DFT results

* CH<sub>2</sub>F<sub>2</sub> adsorption complex on clean Ru(0001), coverage 0.99 per nm², intact: r2SCAN+rVV10 shortest interfacial F-Ru bond, adsorbate F to substrate Ru 2.72 Å, largest change in C–F bond distance upon adsorption 0.009 Å, largest change in C–H bond distance upon adsorption -0.003 Å